Simulation summary

Q: What does r2SCAN+rVV10 give for one N2 molecule on free-standing graphene with a divacancy (remark: r2SCAN+rVV10 missed its lab check on the few such cases measured; the molecule can also react with the sheet)?
A: The physisorption binding energy Eb (negative for a bound state) is -0.131 eV.

Task: estimate the RPBE on rescaled rev-vdW-DF2 geometries result for B(ads) on the Si-terminated (10-12) face of NbSi2 (1.0 B/nm², most stable site) (remark: the same calculation in rev-vdW-DF2 missed its lab check on pure metals).
Answer: binding energy of B to the surface with respect to gaseous BH3 minus 3/2 H2 (negative when exothermic) -0.92 eV

Q: What does RPBE on rescaled rev-vdW-DF2 geometries give for atomic N on the Si/Ti-terminated C54-TiSi2(131) surface (axes a < b < c, 1.4 N atoms/nm², most stable site) (remark: the same calculation in rev-vdW-DF2 missed its lab check on pure metals)?
A: The binding energy of N to the surface with respect to gaseous NH3 minus 3/2 H2 (negative when exothermic) is -0.38 eV.

Q: What does r2SCAN+rVV10 give for one CO2 molecule on free-standing monolayer h-BN with a triangular 16-atom hole (ten B and six N) whose 12 rim atoms are replaced by O (inequivalent top and bottom sides of the relaxed defect, top assigned to one of them by convention) (remark: r2SCAN+rVV10 missed its lab check on the few such cases measured)?
A: The adsorption energy (in its physisorption well on the way in from above, negative if bound) is -0.293 eV.

Task: estimate the RPBE//r2SCAN+rVV10 result for the reaction GaCH3(g) → GaCH3* (adsorption of a growth species) on clean InN(000-1) 2x2, In adatom model (surface supercell of 1.30 nm²) (remark: not checked against measurements; a bond of the slab itself opens).
Answer: adsorption energy (negative values indicate binding) -3.14 eV

Task: estimate the r2SCAN+rVV10 on rescaled rev-vdW-DF2 geometries result for N(ads) on the Si-terminated (011) face of PtSi (b < a < c setting, N coverage 1.3 nm⁻², lowest-energy site) (remark: the same calculation in rev-vdW-DF2 missed its lab check on pure metals; metastable, as a structure with a displaced host atom lies lower).
Answer: binding energy of N to the surface with respect to gaseous NH3 minus 3/2 H2 (negative when exothermic) 2.36 eV

Q: What does RPBE on rescaled rev-vdW-DF2 geometries give for atomic S on the Al-terminated γ-TiAl(110) surface (indices of the four-atom cell, 1.5 S atoms/nm², most stable site) (remark: the same calculation in rev-vdW-DF2 missed its lab check on pure metals)?
A: The E_ads(S) vs. H2S(g) − H2(g) (exothermic if < 0) is -1.80 eV.

Q: What does BEEF-vdW on rescaled rev-vdW-DF2 geometries give for atomic P on the Pd(100) surface (1.6 P atoms/nm², most stable site) (remark: the same calculation in rev-vdW-DF2 missed its lab check on pure metals)?
A: The binding energy of P to the surface with respect to gaseous PH3 minus 3/2 H2 (negative when exothermic) is -2.59 eV.

Q: What does rev-vdW-DF2 give for atomic S adsorbed on stepped Ru(10-15) (1.0 S/nm², most stable site) (remark: this method missed its lab check on pure metals)?
A: The E_ads(S) vs. H2S(g) − H2(g) (exothermic if < 0) is -2.91 eV.

Q: What does r2SCAN+rVV10 give for the reaction Sb2(g) → Sb2* (adsorption of a growth species) on clean InP(001)-2×4 reconstruction with mixed dimers (simulation cell of area 2.77 nm²) (remark: not checked against measurements; a bond of the slab itself opens)?
A: The adsorption energy, negative when bound is -3.49 eV.

Task: estimate the HSE06-D3(BJ)//r2SCAN+rVV10 result for the reaction InCH3(g) → InCH3* (adsorption of a growth species) on clean AlAs(001)-c(4×4)β (1.28 nm² cell) (remark: not checked against measurements; a bond of the slab itself opens).
Answer: adsorption energy, negative when bound -2.16 eV

Task: estimate the r2SCAN+rVV10 on rescaled rev-vdW-DF2 geometries result for Cl(ads) on the Al-terminated (110) face of Al3Ti (1.4 Cl/nm², most stable site) (remark: the same calculation in rev-vdW-DF2 missed its lab check on pure metals).
Answer: binding energy of Cl with respect to gaseous HCl less half a H2 molecule, negative if exothermic -1.39 eV

Task: estimate the r2SCAN+rVV10 on rescaled rev-vdW-DF2 geometries result for H(ads) on the Si-terminated (021) face of ZrSi2 (lattice axes ordered c < a < b, 1.6 H/nm², energetically most favourable site) (remark: the same calculation in rev-vdW-DF2 missed its lab check on pure metals).
Answer: H binding energy on the surface relative to half a gas-phase H2 molecule (negative if exothermic) -0.57 eV

Task: estimate the r2SCAN+rVV10 on rescaled rev-vdW-DF2 geometries result for atomic S on the Al-terminated Al3Ta(110) surface (1.4 S atoms/nm², most stable site) (remark: the same calculation in rev-vdW-DF2 missed its lab check on pure metals).
Answer: E_ads(S) vs. H2S(g) − H2(g) (exothermic if < 0) -1.93 eV

Q: What does HSE06-D3(BJ) on r2SCAN+rVV10 geometries give for one Ne atom on free-standing monolayer 1H-MoSe2 with one Se vacancy in the upper face (remark: r2SCAN+rVV10 missed its lab check on the few such cases measured)?
A: The upper-side physisorption binding energy, negative if binding is favourable is -0.065 eV.

Q: What does r2SCAN+rVV10 give for the reaction InCH3(g) → InCH3* (adsorption of a growth species) on clean Ge(001)-2×1 (2.56 nm² cell) (remark: not checked against measurements)?
A: The adsorption energy (negative values indicate binding) is -2.10 eV.

Task: estimate the RPBE on rescaled rev-vdW-DF2 geometries result for B adsorbed on Al/Co-terminated CoAl(110) (1.5 B/nm², most stable site) (remark: the same calculation in rev-vdW-DF2 missed its lab check on pure metals).
Answer: binding energy of B to the surface with respect to gaseous BH3 minus 3/2 H2 (negative when exothermic) -0.68 eV

Q: What does RPBE-D3(0) on r2SCAN+rVV10 geometries give for one Xe atom on free-standing monolayer 1H-MoS2 with a hole of one ring (three Mo and three S columns) (remark: r2SCAN+rVV10 missed its lab check on the few such cases measured; the empty sheet may be in a higher spin state)?
A: The physisorption binding energy Eb (negative for a bound state) is -0.590 eV.

Task: estimate the rev-vdW-DF2 result for atomic S on the Cu(100) surface (1.7 S atoms/nm², most stable site) (remark: this method missed its lab check on pure metals).
Answer: E_ads(S) vs. H2S(g) − H2(g) (exothermic if < 0) -1.84 eV

Task: estimate the HSE06-D3(BJ)//r2SCAN+rVV10 result for the reaction InCH3(g) → InCH3* (adsorption of a growth species) on clean (110)-oriented GaSb surface (surface supercell of 1.58 nm²) (remark: not checked against measurements).
Answer: adsorption energy (negative values indicate binding) -1.95 eV

Q: What does rev-vdW-DF2//r2SCAN+rVV10 give for the reaction GaH(g) → GaH* (adsorption of a growth species) on AlN(0001) surface with hydrogen adatoms (θ_H = 0.75 ML, cell area 1.00 nm²) (remark: not checked against measurements)?
A: The adsorption energy (negative values indicate binding) is -2.52 eV.